Simulation summary

Ga2WN4 (Pmn21); r2SCAN; heat of formation: -0.30 eV atom⁻¹
Zr3Cu5 (Cmce), no spin; r2SCAN; heat of formation: -0.08 eV atom⁻¹
Ca2CuIn (Pnma); r2SCAN; heat of formation: -0.33 eV atom⁻¹
La3Ir3O11 (Pn-3); r2SCAN; heat of formation: -2.21 eV atom⁻¹